Simulation summary

LC-ωPBE-D3(BJ)/SMD//B3LYP-D4 run on HF attack on an AlCl₂(H₂O)-NHAl(OH)₂(H₂O) cluster representing AlN with Al–N bond rupture in aqueous medium, 3 additional explicit water molecules, 1 M etchant, pathway in which the metal first binds the incoming group (remark: this method missed its lab check; the change with temperature is unreliable; the metal has fewer neighbors than in many solids, so may react far more easily than its film; the metal may hold too few waters; ωB97M-V's barriers on metals are below measured ones; forms with a further bridge, which can be much lower, were left out) finished: log10 of the reaction rate per bond in 1/s from the Eyring equation at 80 °C with 1 M etchant = 3.4
ωB97M-V/C-PCM//B3LYP-D4 run on Si-C scission in Si(OH)₃-C₂H₅ by H₃O⁺-mediated hydrolysis in water, modelling a low-k film before or after plasma exposure, dissociative mechanism, 3 additional explicit waters, etchant concentration 1 mol/L (remark: this method missed its lab check; the change with temperature is unreliable; probably too high, as the hydronium must stay beside the bond) finished: log10 of the reaction rate per bond in 1/s from the Eyring equation at 80 °C with 1 M etchant = -13.4, log10 of the reaction rate per bond in 1/s from the Eyring equation at 160 °C with 1 M etchant = -10.3
ωB97M-V/C-PCM//B3LYP-D4 run on aqueous oxidation of the Si-Si bond of SiH(NH2)2-SiH3 (a cluster model of silicon-rich nitride) by peracetic acid, microsolvated by 3 additional H2O, c(etchant) = 1 mol/L, oxidation in multiple steps (remark: this method missed its lab check; the change with temperature is unreliable) finished: log10 of the reaction rate per bond in 1/s from the Eyring equation at 80 °C with 1 M etchant = 5.1
r2SCAN-D4/SMD//B3LYP-D4 run on the aqueous cleavage of the Al-N bond of Al(NH2)2(NH3)-NHAl(NH2)2(NH3) (a cluster model of AlN) by H2O2 (keeping its O-O bond), 3 further explicit waters, etchant at 1 mol/L, a path on which the metal first binds the new group (remark: this method missed its lab check; the change with temperature is unreliable; the metal has fewer neighbors than in many solids, so may react far more easily than its film; the metal may hold too few waters; ωB97M-V's barriers on metals are below measured ones; forms with a further bridge, which can be much lower, were left out) finished: log10 of the reaction rate per bond in 1/s from the Eyring equation at 80 °C with 1 M etchant = 5.0
PBE0-D3(BJ)/SMD//B3LYP-D4 run on HF₂⁻-induced cleavage of the Si-C bond of Si(OH)₃-CF₃ in water (cluster model of an as-deposited or plasma-treated low-k film), 1 M etchant, 3 more waters treated explicitly, associative channel (remark: this method missed its lab check; the change with temperature is unreliable) finished: log10 of the reaction rate per bond in 1/s from the Eyring equation at 80 °C with 1 M etchant = 2.2
LC-ωPBE-D3(BJ)/SMD//B3LYP-D4 run on the aqueous cleavage of the Ge-O bond of Ge(GeH3)3-OGeH3 (a cluster model of germanium's native oxide) by H2O2 (keeping its O-O bond), 3 further explicit waters, etchant at 1 mol/L, direct path with no adduct (remark: this method missed its lab check; the change with temperature is unreliable; rough, as its top isn't a saddle) finished: log10 of the reaction rate per bond in 1/s from the Eyring equation at 80 °C with 1 M etchant = -4.8
r2SCAN-D4/SMD//B3LYP-D4 run on Si-O scission of Si(C₆H₅)(OH)₂-OSiH₃ by H2O aided by H₃PO₄ in water, modelling a low-k film or a silane-derived monolayer, 1 M etchant, 3 more waters treated explicitly, associative channel (remark: this method missed its lab check; the change with temperature is unreliable) finished: log10 of the reaction rate per bond in 1/s from the Eyring equation at 80 °C with 1 M etchant = 0.0, log10 of the reaction rate per bond in 1/s from the Eyring equation at 160 °C with 1 M etchant = 0.2
PBE0-D3(BJ)/SMD//B3LYP-D4 run on the aqueous cleavage of the Si-C bond of SiF3-C2H5 (a cluster model of a low-k film, as made or after a plasma) by water, 3 further explicit waters, in pure water, associative path (remark: this method missed its lab check; the change with temperature is unreliable) finished: log10 k (Eyring, per bond, k in s⁻¹, 80 °C, pure water) = -9.8, log10 k (Eyring, per bond, k in s⁻¹, 160 °C, pure water) = -7.1
PBE0-D3(BJ)/SMD//B3LYP-D4 run on silicon–carbon bond rupture by OH⁻ together with N(CH₃)₄⁺ in water for the Si(OSiH₃)₂(OH)–CH₃ cluster representing a low-k organosilicate, explicit solvation by 3 extra waters, 1 molar etchant in preassociated form, associative channel (remark: this method missed its lab check; the change with temperature is unreliable; B3LYP-D4 and ωB97M-V disagree, so the saddle may be misplaced) finished: log10 of the pseudo-first-order Eyring rate constant per bond in s⁻¹ at 80 °C and 1 mol/L preassociated etchant = -9.0
r2SCAN-D4/SMD//B3LYP-D4 run on the aqueous cleavage of the Ge-O bond of Ge(OH)3-OH by HF with H3O⁺, 3 further explicit waters, etchant at 1 mol/L, its parts already together, associative path (remark: this method missed its lab check; the change with temperature is unreliable) finished: log10 of the pseudo-first-order Eyring rate constant per bond in s⁻¹ at 80 °C and 1 mol/L preassociated etchant = 7.3
LC-ωPBE-D3(BJ)/SMD//B3LYP-D4 run on Si-H bond scission in Si(OSiH₃)(SiH₃)₂-H by OH⁻ with N(CH₃)₄⁺ in aqueous solution (model of silicon's native oxide), explicit solvation by 3 extra waters, 1 molar etchant in preassociated form, associative channel (remark: this method missed its lab check; the change with temperature is unreliable; rough, as its top isn't a saddle) finished: log10 of the pseudo-first-order Eyring rate constant per bond in s⁻¹ at 80 °C and 1 mol/L preassociated etchant = 5.0
r2SCAN-D4/SMD//B3LYP-D4 run on the aqueous cleavage of the Si-Si bond of Si(OH)2-Si on an edge of a ten-atom cage cut from silicon and capped with H, as on a (100) face (a cluster model of silicon) by NH2O⁻, 3 further explicit waters, etchant at 1 mol/L, associative path (remark: this method missed its lab check; the change with temperature is unreliable) finished: log10 of the reaction rate per bond in 1/s from the Eyring equation at 80 °C with 1 M etchant = 6.2
PBE0-D3(BJ)/SMD//B3LYP-D4 run on aqueous-phase Si–F bond cleavage by H2O in a Si(SiH₃)₃–F cluster representing silicon after halogen etching, associative route in pure H₂O, 6 explicit waters in addition to the reactants (remark: this method missed its lab check; the change with temperature is unreliable; rough, as its top isn't a saddle) finished: log10 k (Eyring, per bond, k in s⁻¹, 80 °C, pure water) = 3.3
ωB97M-V/C-PCM//B3LYP-D4 run on aqueous cleavage of the Si-O bond of Si(CH3)3-OH (a cluster model of a low-k organosilicate) by OH⁻, 1 M etchant, 3 more waters treated explicitly, associative channel (remark: this method missed its lab check; the change with temperature is unreliable) finished: log10 of the reaction rate per bond in 1/s from the Eyring equation at 80 °C with 1 M etchant = 0.2
ωB97M-V/C-PCM//B3LYP-D4 run on aqueous cleavage of the Si-Si bond of SiF2-Si on an edge of a ten-atom cage cut from silicon and capped with H, as on a (100) face (a cluster model of silicon) by acid hydrolysis with H3O⁺, 1 M etchant, 3 more waters treated explicitly, associative channel (remark: this method missed its lab check; the change with temperature is unreliable; rough, as its top isn't a saddle; probably too high, as the hydronium must stay beside the bond) finished: log10 of the reaction rate per bond in 1/s from the Eyring equation at 80 °C with 1 M etchant = -13.3, log10 of the reaction rate per bond in 1/s from the Eyring equation at 160 °C with 1 M etchant = -10.5
ωB97M-V/C-PCM//B3LYP-D4 run on the aqueous cleavage of the Al-P bond of AlCl2(H2O)-PH2 (a cluster model of AlP) by H3PO4, 3 further explicit waters, etchant at 1 mol/L, a path on which the metal first binds the new group (remark: this method missed its lab check; the change with temperature is unreliable; the vibrations don't confirm a saddle; the metal has fewer neighbors than in many solids, so may react far more easily than its film; the metal may hold too few waters; ωB97M-V's barriers on metals are below measured ones) finished: log10 of the reaction rate per bond in 1/s from the Eyring equation at 80 °C with 1 M etchant = 5.6, log10 of the reaction rate per bond in 1/s from the Eyring equation at 160 °C with 1 M etchant = 6.9